Simulation summary

crystal, symmetry, system, theory, remark, result
layered hexagonal (held flat) ZnO with Ga on 4.17% of the cation sites and compensating vacancies on 2.08% of the cation sites, -, "stress-free, one quasi-random Zn45Ga2O48 cell", DFT (LDA), -, lattice constant a 3.369 Å; lattice constant c 4.413 Å
amorphous In-Ga oxide (In:Ga = 3:1), -, "O atom (neighbours Ga at 1.93 Å (which has 4 O), In at 2.20 Å (5 O), In at 2.37 Å (5 O), In at 2.42 Å (6 O); 3.18 Å from the defect) at an O vacancy (charge 0; the missing O was bonded to 2 In and 2 Ga; nearest metals Ga at 1.7 Å, In at 2.3 Å, Ga at 2.4 Å, In at 2.5 Å and Ga at 3.5 Å)", r²SCAN with a full core hole, such values missed their lab check; a learned potential made the glass; the structure isn't a minimum in HSE06; it may ionize in a larger cell, shift of the onset of the O K-edge absorption (relative to the same atom without the defect) 0.65 eV; shift of the centroid of the O K-edge absorption (relative to the same atom without the defect) -0.16 eV
Al2Au, Fm-3m, "bound S–vacancy pair, with the vacancy on the Au site,, S next to 8 Al", RPBE on rescaled r²SCAN geometries, "not checked against measurements; the lowest interstitial has a host atom off its site, which may take a high barrier to reach; in the undisturbed crystal it would dissolve less, bind to vacancies more strongly and perhaps move faster", "binding energy of interstitial S to the vacancy (positive if they attract, without zero-point energy) 2.77 eV; binding energy of interstitial S to the vacancy (positive if they attract, with zero-point energy from r2SCAN) 2.79 eV"
wurtzite GaN, P63mc, "P on N's site next to P on N's site, charge +2, Cs symmetry, atom: the defect's P, with 4 Ga and 1 P as neighbours", DFT-r2SCAN, -, "on-site force constant (stiffest axis, with all other atoms held) 20.8 eV/Å²; on-site force constant (middle axis, with all other atoms held) 19.3 eV/Å²; on-site force constant (softest axis, with all other atoms held) 7.72 eV/Å²"
amorphous InGaZnO4 with 6.9 OH per nm², -, "gain peak (mostly the O-H stretch of hydrogen-bonded OH bonded to Mo) in the infrared difference spectrum (after less before, reacting groups only, field normal to the surface, 20 cm-1 line width) of the step O-MoO2Cl* + H2O → O-MoO2(OH)* + HCl (earlier: MoO2Cl2 binds at O-H and loses Cl as HCl), 1.2 nm² cell", r²SCAN+rVV10, "such values missed their lab check in r2SCAN+rVV10; one small patch, and a learned potential made the glass; the product may have lower forms", harmonic wavenumber 1806 cm-1
SiH3SiH2SiH2 adsorbed on Si-terminated PtSi(011) (b < a < c) precovered with 5.1 F nm⁻², -, 1.58 nm² cell, rev-vdW-DF2, -, net Bader charge on the adsorbate 0.40 e; work function change on adsorption -0.26 eV; highest harmonic wavenumber of the adsorbate 2178 cm-1
"m-ZrO2 (-111) slab in vacuum (P21/c, 6 cation layers)", -, "bare, doped with 1 Zn for Zr and 1 O vacancy per 44 Å² cell, dopants in the outermost cation layer", r²SCAN+rVV10, not checked against measurements, mean change on doping in the bond vectors of cation layer 1 (counted from the face near the dopants) 0.49 Å; mean change on doping in the bond vectors of cation layer 2 (counted from the face near the dopants) 0.10 Å; mean change on doping in the bond vectors of cation layer 3 (counted from the face near the dopants) 0.05 Å; mean change on doping in the bond vectors of cation layer 4 (counted from the face near the dopants) 0.02 Å; mean change on doping in the bond vectors of cation layer 5 (counted from the face near the dopants) 0.01 Å; mean change on doping in the bond vectors of cation layer 6 (counted from the face near the dopants) 0.01 Å
theta-Al2O3, -, "point defect Cl_i, in the lowest form on its migration path", DFT-r2SCAN, a rival form or path lies close; not checked against measurements, "lowest principal value of the elastic dipole (positive if it expands the crystal) (charge +1, Fermi level at the valence band top) 12.3 eV; middle principal value of the elastic dipole (positive if it expands the crystal) (charge +1, Fermi level at the valence band top) 18.2 eV; highest principal value of the elastic dipole (positive if it expands the crystal) (charge +1, Fermi level at the valence band top) 39.8 eV"